At the r²SCAN + T-matrix and Boltzmann transport level, a substitutional Li impurity at the Al site (Li_{Al}) in AlN (aluminium nitride) (defect conc. 1E20/cm³, zero charge, 2 unpaired e⁻) (remark: this method missed its lab check; leaves out scattering by the defect's spin or reorientation; the change in the bonds probably reaches beyond the atoms calculated; rough, as its electronic state depends on the k-points) shows a mean defect scattering rate of 2 THz phonons of 1.5 ns⁻¹, a mean defect scattering rate of 3 THz phonons of 7.7 ns⁻¹, a mean defect scattering rate of 4 THz phonons of 25 ns⁻¹, a mean defect scattering rate of 6 THz phonons of 130 ns⁻¹, a mean defect scattering rate of 8 THz phonons of 160 ns⁻¹ and a mean defect scattering rate of 12 THz phonons of 150 ns⁻¹. According to rev-vdW-DF2, Ti in place of one N atom 0.8 Å below the N-terminated ε-TaN(10-11) surface (Ti does not stay on-site when relaxed) (remark: this method missed its lab check on pure metals; reference state: metastable, as a structure with a displaced host atom lies over 1 eV lower) has a segregation energy relative to the equivalent site 4.8 Å below the surface (negative if this site is favored) of -6.39 eV. According to B3LYP-D4/C-PCM with no outer waters, [SiF4(OH)2]²⁻ in aqueous solution (singlet octahedral complex) has a length of the shortest Si–F bond of 1.727 Å, a Si–F bond length (max) of 1.744 Å and a Si–OH bond length of 1.769 Å. At the DFT (LDA) level, a (001) superlattice of rutile TiO2 and HfO2 (2 and 1 cation planes in turn, stress-free, space group P42/mnm, the ideal rutile cell's axes a ≤ b, single domain at 0 K and fixed strain) (remark: the same calculation in r2SCAN+rVV10 missed its lab check; the rutile cell can't hold a distortion that may lower it; functionals give different space groups; undoped rutile TiO2 comes out much too soft) shows a directionally averaged static relative permittivity ε_r of 106, a total (electronic + ionic) out-of-plane dielectric constant of 90.4, a static relative permittivity along the a axis of 114, a static ε_r along b of 114 and a static dielectric constant along c of 90.4. According to r²SCAN+rVV10//rev-vdW-DF2, SiF2 adsorbed on Mo(110) (remark: the same calculation in rev-vdW-DF2 missed its lab check) has a ΔE_ads (negative for stable adsorption) of -2.89 eV and an E_form (ref. HF(g), SiH4(g), H2(g)) of -3.75 eV. According to r²SCAN+rVV10, a free-standing (011) film of 8 cation layers cut from polar orthorhombic (Pca21) Hf0.5Zr0.5O2 (polar axis c, Hf and Zr in alternate planes, with 1 × (3 O replaced by 2 N) on each face per 37 Å² cell) (remark: not checked against measurements) has a mean bond length in cation plane 1 from the P+ surface of 2.059 Å, a mean bond length in cation plane 2 from the P+ surface of 2.154 Å, a mean bond length in cation plane 3 from the P+ surface of 2.159 Å, a mean bond length in cation plane 4 from the P+ surface of 2.142 Å, a mean bond length in cation plane 5 from the P+ surface of 2.127 Å and a mean bond length in cation plane 6 from the P+ surface of 2.157 Å. At the ωB97M(2)//PBE0-D3(BJ) level, the gas-phase reaction TiCl3(NEtMe) → TiCl3(NHMe) + C2H4 (remark: not checked against measurements) shows a heat of reaction at 298 K (ΔH, negative if exothermic) of 98.3 kJ/mol. At the HISS level, F on O's site in amorphous In-Zn oxide (In:Zn = 1:1) (at an O site originally bonded to Zn at 1.93 Å, Zn at 1.95 Å, In at 2.05 Å, Zn at 2.18 Å, Fermi level at the conduction band minimum, against ½F2 and ½O2) (remark: a learned potential made the glass; not checked against measurements; one site in one model) shows a formation energy in charge state +1 of -0.94 eV.